gas-phase reaction AlMe2(OCH2CF3) → AlMe2 + OCH2CF3
functional: r²SCAN-D4//PBE0-D3(BJ)
remark: not checked against measurements
bond dissociation enthalpy (BDE) at 298 K: 476.8 kJ mol⁻¹

Sc5Pt9Si7 in P-6, r2SCAN structure
functional: r²SCAN + SOC
ballistic conductance per unit area across the (0001) plane: 0.150 ×10¹⁵ S/m²
ballistic conductance per unit area across the (10-10) plane: 0.0814 ×10¹⁵ S/m²
ballistic conductance per unit area across the (11-20) plane: 0.0820 ×10¹⁵ S/m²
ballistic conductance per unit area across the (10-11) plane: 0.141 ×10¹⁵ S/m²

solid Ga2(C12H18N2O2)(Me)4 (C12H18N2O2 has SMILES CC([O-])=CC(C)=NCCN=C(C)C=C(C)[O-]), molecular crystal, space group P-1, 1 formula unit per primitive cell, hypothetical packing copied from the Al analogue
functional: rev-vdW-DF2
remark: this method missed its lab check on differences between like compounds; melting and decomposition are ignored; this method overstates metal-organics' vapor pressures, on average over tenfold; this functional's sublimation energies depend on the pseudopotentials
common logarithm of the equilibrium vapor pressure in Pa at 25 °C: -6.6
common logarithm of the equilibrium vapor pressure in Pa at 125 °C: -0.2
common logarithm of the equilibrium vapor pressure in Pa at 175 °C: 1.9
common logarithm of the equilibrium vapor pressure in Pa at 225 °C: 3.6
T_sub(P_vap = 1 Torr): 454 K

amorphous InGaZnO4 with a low mass density of 4.75 g cm⁻³, Zn atom (neighbours O at 1.92, 1.97 and 2.03 Å; nearest metal Ga at 2.87 Å; 3.82 Å from the defect) at an O vacancy holding one H (charge 0; as H on metal; the missing O was bonded to 1 Ga and 3 Zn; nearest metals Ga at 1.6 Å, Zn at 1.8 Å, Zn at 2.2 Å, Zn at 3.7 Å and Zn at 3.8 Å)
functional: LAK on r²SCAN geometries
remark: a learned potential made the glass; this form is never the stable one in HSE06
s-orbital spin population in the atom's PAW sphere: 0.027 electrons
atomic p spin population (PAW sphere): 0.033 electrons
d component of the site-projected spin magnetisation (PAW sphere): 0.017 electrons

amorphous In-Ga-Zn oxide (In:Ga:Zn = 1:3:2), Ga atom (bonded to 5 O; to 4 O without the defect; 2.54 Å from the defect) at interstitial H (charge +1; as a hydroxyl; nearest metals Ga at 2.5 Å, Zn at 2.7 Å, In at 2.8 Å, Ga at 3.4 Å and Ga at 3.4 Å)
functional: LAK on r²SCAN geometries
remark: such values missed their lab check; a learned potential made the glass
⁷¹Ga quadrupole coupling C_Q (eQV_zz/h): -5.4 MHz

oxidation of the Si–Si bond in the silicon cluster model Si(OH)3–SiH3 by aqueous peracetic acid, 3 further explicit waters, etchant at 1 mol/L, multistep oxidation
functional: ωB97M-V/SMD//B3LYP-D4
remark: this method missed its lab check; the change with temperature is unreliable
overall free-energy barrier ΔG‡ (80 °C, largest climb from the reactants or any earlier minimum): 95.5 kJ mol⁻¹
base-10 logarithm of the per-bond Eyring rate in s⁻¹ at 80 °C and an etchant concentration of 1 mol L⁻¹: -1.3

reaction Mo(CH2CHCH2)Cp(CO)2* → Mo(CH2CHCH)Cp(CO)2* + H* on Mo(110) precovered with 2.9 CH2CHCH2 per nm², 1.75 nm² cell
functional: RPBE//rev-vdW-DF2
remark: the layer rearranges into a higher form than its reference, and a lower one may exist; an adsorbed state may be short-lived; the search may have missed a lower arrangement of the layer; only an estimate, as no saddle converged; the reactant is unbound in this method, so this means little
energy barrier for the surface reaction from the adsorbed initial state: 0.33 eV

polar Pca2₁ orthorhombic HfO2, stress-free
functional: r²SCAN+rVV10
ECN(Hf): 6.8
mean bond length at Hf sites: 2.132 Å
ECN(O): 3.4
mean bond length at O sites: 2.131 Å

interstitial hydrogen near the interfaces of SiO2 on the polar basal faces of 4H-SiC, 4.7 Å into the 4H-SiC from interface 2, the C face, (000-1), of 4H-SiC against SiO2, bonded to 1 C + 1 Si at charge +1, bonded to 3 Si at charge -1
functional: HSE06 hybrid DFT
remark: one site in one model; a metastable level; this method missed its lab check
defect level (0/-1) above EV of a-SiO2: 3.65 eV
separation between the amorphous SiO2 conduction-band edge and the 0/-1 trap level, EC − Et: 3.82 eV

reaction Ru(dmbd)(CO)3(g) + 2 CH3CH(CH3)OH(g) → Ru(s) + 2 CH3C(CH3)O(g) + 2 CH3CCH(g) + 3 HCHO(g), dmbd: 2,3-dimethylbutadiene
functional: RPBE//rev-vdW-DF2
remark: this method missed its lab check, putting depositions too far uphill
ΔE_elec of reaction: 6.03 eV
ΔrG at 200 °C, pi = 1 bar for every gas: 2.27 eV
ΔrG at 300 °C, pi = 1 bar for every gas: 1.60 eV
ΔrG at 400 °C, pi = 1 bar for every gas: 0.93 eV

clean NiAl(110) surface, Si atom (bonded to H and 3 N) of intact adsorbed SiH(NMe2)3, coverage 1.08 per nm²
functional: r²SCAN ΔSCF on r²SCAN+rVV10 geometries
remark: not checked against measurements; at best metastable, as a reacted form is lower
initial-state part of the Si 2p3/2 shift (relative to Si bonded to H and 3 N in gaseous SiH(NMe2)3, after adding the adsorbate-free surface's work function): 2.76 eV

W (110), bare, butylsilane adsorbed, 1.13 nm² cell
functional: optB88-vdW//r²SCAN+rVV10
remark: not checked against measurements
molecular ΔE_ads (negative for binding): -2.85 eV

clean Si(001)-2×1 treated in a periodic cell of four dimers, reaction SiH2Cl2(g) → SiH2Cl* + Cl* (dissociative adsorption; the two halves go to facing atoms of two dimer rows) at whichever two nearby dimer atoms give the lowest path (bare Si and bare Si), 1.18 nm² cell
functional: HSE06-D3(BJ)//r²SCAN+rVV10
remark: not checked against measurements
E_ads before reaction (negative = bound): -0.59 eV
reaction energy relative to the separated reactants, product at the best site found: -2.54 eV

an O dangling bond (backed by two Hf) near the interface of amorphous HfO2 on monolayer WS2, 1.1 Å into the amorphous HfO2 from interface 2, total charge 0, reaction: O-H + H′2 → O-H′ + HH′
functional: r²SCAN+rVV10
remark: one path at one site in one model; only H's modes are counted; not checked against measurements
zero-point energy of the transition state minus that of the reactant state, with hydrogen: -0.112 eV
ΔZPE of the forward barrier for D: -0.079 eV
ZPE(transition state) − ZPE(final state) for hydrogen: -0.111 eV
ZPE(transition state) − ZPE(final state) for deuterium: -0.079 eV
zero-point energy correction to the reaction energy, with hydrogen: 0.000 eV
ZPE correction to ΔE_rxn with D in place of H: 0.000 eV

ε-Cu3Sn in Pmmn, r2SCAN structure, axes a < c < b
functional: r²SCAN + Boltzmann transport with a constant mean free path
remark: this method missed its lab check
weak-field ordinary Hall coefficient at 295 K with the magnetic field along the a axis: 1.04 ×10⁻¹⁰ m³/C
ordinary Hall effect (OHE) coefficient in a weak b-axis magnetic field at 295 K (negative for electrons): 1.14 ×10⁻¹⁰ m³/C
295 K low-field ordinary Hall coefficient (B along c, electrons negative, holes positive): 1.66 ×10⁻¹⁰ m³/C
ordinary Hall effect (OHE) coefficient averaged over orientations at 295 K (weak field, negative for electrons): 1.28 ×10⁻¹⁰ m³/C

gas-phase dissociative ionization e⁻ + SeCl(NMe2) → Se(NMe2)⁺ + Cl + 2 e⁻
functional: B2GP-PLYP-D3(BJ)//ωB97X-D3(BJ)
remark: not checked against measurements
thermochemical onset at 0 K: 10.13 eV